Calculated properties

Calculations on wurtzite Al0.75Sc0.25N with 2.08% of the anions replaced by P (zero external stress, random alloy modelled by one Al36Sc12PN47 SQS) with hybrid DFT (HSE06) yield a static permittivity perpendicular to c (at fixed strain) of 9.07 and a static permittivity along c (at fixed strain) of 12.27.
With r²SCAN+rVV10, we obtain for ZrO2 with the monoclinic P21/c structure, La acceptors on 12.5% of the cation sublattice, O-site vacancies (3.12%) providing charge compensation (zero external stress, random alloy modelled by one Zr28La4O62 SQS) (remark: not checked against measurements; the polar phase is strongly distorted) an energy relative to the polar Pca21 phase of 7.0 meV per formula unit.
Calculations on the band of the O-H stretch of weakly hydrogen-bonded OH bonded to Si (one mode per cell) at the reacting site after the step O-MoCl4* + H2O → O-MoCl3(OH)* + HCl (earlier: MoCl5 binds at O-H and loses Cl as HCl) on hydroxylated α-cristobalite SiO2(101) (single silanols, 4.9 OH/nm²) (1.6 nm² supercell) with r²SCAN+rVV10 (remark: such values missed their lab check in r2SCAN+rVV10; the product may have lower forms) yield a harmonic wavenumber of 3582 cm-1 and a harmonic wavenumber with D in place of H of 2607 cm-1.
With HSE06 (partly with r²SCAN force constants) + T-matrix and Boltzmann transport, we obtain for Be_Ge in zinc-blende Ge0.5Si0.5 (F-43m, #216) (ordered model, q = -2, n_def = 1×10²⁰ cm⁻³, T = 300 K, BTE-RTA without phonon-carrier scattering) (remark: the same calculation in r2SCAN missed its lab check on dopants that give free carriers; from a small supercell, whose images affect the defect strongly; the real, disordered material conducts heat much less well) a phonon frequency (below which 50% of the heat is carried) of 1.8 THz and a phonon mean free path (below which 50% of the heat is carried) of 850 nm.
With DFT (LDA), we obtain for a 5-layer stack of BN in Ab Ca Bc Cb Ba stacking (site order: bottom to top, uppercase = anion) (remark: not checked against measurements) a lattice constant (fixed at the lone layer's) of 2.489 Å, an electrostatic potential step (vacuum above minus below) of -147.6 mV and an out-of-plane 2D polarization (positive upward) of -1.307 pC/m.
Calculations on a free pair of neutral magnesium and barium atoms (most stable electronic state found, E = 0 for the dissociated atoms) with scalar-relativistic Hartree-Fock (remark: not checked against measurements) yield an interaction energy (1.1 Å apart) of 92.30 eV, an interaction energy (1.2 Å apart) of 67.87 eV, an interaction energy (1.3 Å apart) of 50.42 eV, an interaction energy (1.4 Å apart) of 37.21 eV, an interaction energy (1.5 Å apart) of 27.38 eV and an interaction energy (1.6 Å apart) of 20.23 eV.
With r²SCAN ΔSCF on r²SCAN+rVV10 geometries, we obtain for a surface Zn atom (bonded to 3 O; 1.9 Å below the surface's top heavy atom; one of 2 alike) of bare amorphous InGaZnO4 substrate (remark: its lab check passed, but had no case like this; one small patch, and a learned potential made the glass) a core-level Zn 2p3/2 binding-energy shift (relative to the substrate's own line) of 0.98 eV, an initial-state part of the Zn 2p3/2 shift (relative to the substrate's own line) of 0.88 eV and a final-state (screening) part of the Zn 2p3/2 shift (relative to the substrate's own line) of 0.10 eV.
Calculations on (N2)_i in a-InZnO (In:Zn = 1:3) (void-adjacent site where it sits as molecular N2 in charge state 0, neither N bonded to a metal, E_F at the CBM, relative to N2 gas) with HSE06 (relaxed in HSE06) (remark: a learned potential made the glass; not checked against measurements; without dispersion; one site in one model) yield a formation energy (charge 0) of 1.99 eV.
With r²SCAN ΔSCF on HSE06 geometries, we obtain for an O atom (bonded to 2 Si at 1.61 to 1.63 Å with an angle of 131°; 1.1 Å into the amorphous SiO2 from the interface) in a stack of SiO2 film on the Ge(001) substrate (remark: atoms' shifts narrowly missed their lab check; one small model of the interface) a core-level O 1s binding-energy shift (relative to the mean line inside the amorphous SiO2) of -0.56 eV.
With ωB97M-V//ωB97X-D3(BJ), we obtain for gaseous AlEt2Cl (name: chlorodiethylaluminium) a C 2p share of the orbital emptied by vertical ionization of 70 %, a H 1s share of the orbital emptied by vertical ionization of 12 %, a Al 3p share of the orbital emptied by vertical ionization of 7 %, a Cl 3p share of the orbital emptied by vertical ionization of 5 % and a root-mean-square radius of the orbital emptied by vertical ionization of 2.3 Å.
Calculations on the surface reaction Al(C2H5)3Cl(ads) + Ta(CH3)3Cl(ads) → Ta(C2H5)(CH3)3Cl(ads) + Al(C2H5)2Cl(ads) on Al-terminated Al3Ta(110) with harmonic transition-state theory on RPBE//rev-vdW-DF2 (remark: the barrier may be too low, as DFT didn't follow the whole path; a much lower path may exist; an earlier saddle may be higher) yield a log10 of the forward rate constant in s⁻¹ (200 °C, per site at unit coverages) of -11.5, a log10 of the forward rate constant in s⁻¹ (300 °C, per site at unit coverages) of -7.4, a log10 of the forward rate constant in s⁻¹ (400 °C, per site at unit coverages) of -4.5 and a log10 of the backward rate constant in s⁻¹ (300 °C, per site at unit coverages) of 3.1.
Calculations on Y_La in A-type lanthanum oxide (total spin moment of 1 μB in the +1 charge state and 0 μB in the 0 charge state) with hybrid DFT (HSE06) (remark: the host itself traps this carrier about as well) yield a transition level above valence band (+1/0) of 0.46 eV and a transition level below conduction band (+1/0) of 4.77 eV.
Calculations on interstitial Co at the 30° Shockley partial in Si (Fd-3m) (Burgers vector 1/6⟨112⟩, line along ⟨110⟩, glide plane (111), core structure: glide set, with its core atoms paired along the line, one defect per 15.4 Å of line) with HSE06 on r²SCAN geometries (remark: the same calculation in r2SCAN missed its lab check; for the charge and state that HSE06 prefers) yield a binding energy to the dislocation (positive if they attract, charge +1) of 0.10 eV, a binding energy to the dislocation (positive if they attract, charge 0) of 0.56 eV and a binding energy to the dislocation (positive if they attract, charge -1) of 0.91 eV.
Calculations on the gas-phase dissociative electron attachment e⁻ + SbHCl2 → SbCl2 + H⁻ with B2GP-PLYP-D3(BJ)//ωB97X-D3(BJ) (remark: not checked against measurements) yield a thermochemical threshold energy at 0 K of 2.00 eV.
With r²SCAN + transition-state theory, we obtain for H_i in a-In-Ga-Zn-O (In:Ga:Zn = 4:2:3) (168-atom supercell, sample 3) (remark: a learned potential made the glass; the activation energy is too high, to judge by measurements; corrected for the glass's own relaxation) a log10 of the defect's diffusivity in cm²/s (charge +1, at 100 °C) of -18.1, a log10 of the defect's diffusivity in cm²/s (charge +1, at 200 °C) of -14.5, a log10 of the defect's diffusivity in cm²/s (charge +1, at 300 °C) of -12.1 and a log10 of the defect's diffusivity in cm²/s (charge +1, at 400 °C) of -10.4.
Calculations on CH3OH/Ir(211) with rev-vdW-DF2 yield a zero-point energy change on adsorption of 0.05 eV, a net Bader charge on the adsorbate of 0.09 e, a work function change on adsorption (one adsorbate per 1.09 nm²) of -0.64 eV and a highest harmonic wavenumber of the adsorbate of 3432 cm-1.
Calculations on scandium-doped wurtzite AlN (8.33% of cation sites) ((0001) film, 0% biaxial strain, one Al44Sc4N48 SQS, single-domain) with r²SCAN+rVV10 (remark: not checked against measurements) yield an elastic constant C11 of 378 GPa, an elastic constant C12 of 144 GPa, an elastic constant C13 of 118 GPa, an elastic constant C33 of 330 GPa and an elastic constant C44 of 116 GPa.
With DD-PBE0 on HSE06 geometries, we obtain for V_In in zinc-blende indium phosphide (charge -1, spin 1, about C2v symmetry, nucleus: In with 4 P at 2.51 to 2.59 Å, 4.91 Å from the atom with the most spin, mean of 2 alike) (remark: a lower, rearranged state exists; the ground state is unsure) a net spin on the atom (in its Voronoi cell) of -0.001 electrons.
Calculations on the initially bare anatase TiO2(101) surface at an adsorbed HCl coverage of 5.2 nm⁻² (surface unit cell of 1.16 nm²) with r²SCAN+rVV10 yield a mean Bader charge before the modification (surface Ti bonded to 1 Cl of the added atoms) of 2.30 e, a mean Bader charge after the modification (surface Ti bonded to 1 Cl of the added atoms) of 2.33 e, a mean length of the intact back bonds to O before the modification (surface Ti bonded to 1 Cl of the added atoms) of 1.912 Å and a mean length of the intact back bonds to O after the modification (surface Ti bonded to 1 Cl of the added atoms) of 1.963 Å.
With RPBE//rev-vdW-DF2, we obtain for the reaction cyclo[CH2CH2CH2CH2CH]* → cyclo[CH2CH2CH2CHCH]* + H* on Mo(321) (remark: not checked against measurements) a reaction energy (each species adsorbed separately) of -0.29 eV.
With r²SCAN + spin-orbit coupling, we obtain for Ge1 Li1 Rh2 (Fm-3m, #225) (at the r2SCAN equilibrium geometry) a ballistic conductance per area (across the (001) plane) of 0.694 ×10¹⁵ S/m², a ballistic conductance per area (across the (110) plane) of 0.671 ×10¹⁵ S/m² and a ballistic conductance per area (across the (111) plane) of 0.679 ×10¹⁵ S/m².
With DFT (r2SCAN), we obtain for Y on Al's site in wurtzite AlN (P63mc) (charge 0, atom: N with 4 Al at 1.92 to 1.95 Å and 1 Y at 2.92 Å, 2.9 Å from the defect) a Bader charge of N (ground state) of -2.40 e and a change in the Bader charge of N (from the perfect crystal) of 0.00 e.
Calculations on Si substituting for Al at the coincidence interface of NiAl(110) with Si-terminated 3C-SiC(111) (one impurity atom per 1.16 nm², near-coincidence match of 10:14 surface cells, in-plane rotation 10.9°, misfit accommodated by straining SiC 1.4% and -0.6%) with DFT-PBEsol (remark: the same calculation in r2SCAN missed its lab check; an idealized interface, with no sites tried inside the SiC; includes a transfer of charge that parted faces wouldn't have) yield a Rice-Wang change in the work of separation per solute atom (negative if embrittling) (solute on the SiC fracture surface) of 1.47 eV.
Calculations on an isolated pair of neutral O and Ba atoms (lowest electronic state found, positive if the Ba end is positive) with scalar-relativistic r²SCAN yield a dipole moment (1.1 Å apart) of 0.83 D, a dipole moment (1.2 Å apart) of 1.06 D, a dipole moment (1.3 Å apart) of 1.56 D, a dipole moment (1.4 Å apart) of 2.26 D, a dipole moment (1.5 Å apart) of 3.13 D and a dipole moment (1.6 Å apart) of 4.13 D.
With CCSD(T)//PBE0-D3(BJ), we obtain for the gas-phase reaction [ZnH(NMe2)]2 → 2 ZnH(NMe2) (remark: not checked against measurements) a dissociation enthalpy at 298 K of 159.2 kJ/mol.
Calculations on Pb_Zn in wurtzite zinc oxide (charge 0, atom: O with 4 Zn at 1.98 to 2.00 Å, 3.3 Å from the defect) with PBEsol ΔSCF on r²SCAN geometries (remark: such values missed their lab check) yield a core-level O 1s binding-energy shift (relative to the perfect crystal) of 0.09 eV.
With DFT (r2SCAN), we obtain for an O atom (bonded to 3 In and 1 Zn; 3.10 Å from the defect) at interstitial H (charge -1; as H on metal; nearest metals In at 1.8 Å, Ga at 2.4 Å, In at 2.6 Å, In at 3.2 Å and Zn at 3.4 Å) in amorphous multicomponent oxide with In, Ga and Zn cations in a mole ratio of 2:1:1 (remark: not checked against measurements; a learned potential made the glass; usually not the lowest form at this charge; includes a lasting rearrangement of the glass; without the cell's charged background, about 0.2 eV higher per unit of positive charge; with the core hole its sign may differ) an initial-state O 1s binding-energy shift (relative to its element's mean in the defect-free film) of -0.03 eV and an initial-state O 1s binding-energy shift (relative to the same atom without the defect) of 0.32 eV.
Calculations on interstitial H in amorphous In-Ga-Zn oxide (In:Ga:Zn = 2:1:2) (mean over samples) with hybrid DFT (HSE06) (remark: a learned potential made the glass; not checked against measurements; the RPA puts such levels lower in energy; some of its traps are shallow in r2SCAN, and may ionise in a larger cell) yield a transition level below conduction band (+1/-1, between each charge's most stable site) of -0.76 eV.
Calculations on trimethylaluminium adsorbed on a full inhibitor layer of acetic acid (bound by AcOH → C2H3O2* + ½ H2; 7.6 per nm²) on pristine Ru(0001) (surface cell area 1.57 nm², p = 10 Pa) with transition-state theory on r²SCAN+rVV10 (remark: not checked against measurements; the inhibitors move aside, over an unknown barrier; with estimated vibrations) yield a log10 of the equilibrium fractional coverage by the intact molecule, ignoring reactions (250 °C) of -5.8.
Calculations on gaseous InMe2(OSiH3)⁺ (doublet, cation of: dimethyl(siloxo)indium) with ωB97X-D3(BJ) yield a shortest In-C distance (center to ligand) of 2.087 Å, a longest In-C distance (center to ligand) of 2.487 Å, a In-O distance of 1.894 Å, a C-In-C angle of 104 degrees, a smallest C-In-O angle of 98 degrees and a largest C-In-O angle of 158 degrees.
With transition-state theory on rev-vdW-DF2//r²SCAN+rVV10, we obtain for the etch step HF(g) → F (on 1 W) + H (on 1 O) (HF splitting its H-F bond, starting over W and O) on bare (001) surface of monoclinic WO3 (surface unit cell of 1.08 nm²) (remark: not checked against measurements) a log10 of the rate of crossing the barrier in s⁻¹ (from the gas at 1 Torr, per free site, 250 °C) of 3.3, a log10 of the rate of crossing the barrier in s⁻¹ (from the gas at 1 Torr, per free site, 600 °C) of 2.9, a log10 of the rate constant of crossing the barrier in s⁻¹ (from the adsorbed state, 25 °C) of 3.7, a log10 of the rate constant of crossing the barrier in s⁻¹ (from the adsorbed state, 250 °C) of 7.6 and a log10 of the rate constant of crossing the barrier in s⁻¹ (from the adsorbed state, 600 °C) of 9.8.
Calculations on the gas-phase reaction SiH3(NSi2H6) + NH3 → SiH3(NH2) + disilazane (NSi2H6: disilylamido) with transition-state theory on ωB97M(2)//PBE0-D3(BJ) (remark: not checked against measurements; the barrier from the reactants' complex may be much higher) yield a log10 of the rate per molecule in s⁻¹ under 100 Pa of the co-reactant (200 °C) of -11.5, a log10 of the rate per molecule in s⁻¹ under 100 Pa of the co-reactant (300 °C) of -9.1 and a log10 of the rate per molecule in s⁻¹ under 100 Pa of the co-reactant (400 °C) of -7.4.